{"compound": "monoclinic Mo7WN8", "space_group": "Cm", "system": "pressure: 6 GPa", "method": "DFT-PBE", "lattice constant a [Å]": 9.894, "lattice constant b [Å]": 5.695, "lattice constant c [Å]": 5.650, "density [g/cm³]": 10.09, "mean distance to the nearest neighbour [Å]": 2.144, "shortest distance from W to its first shell of neighbours [Å]": 2.160}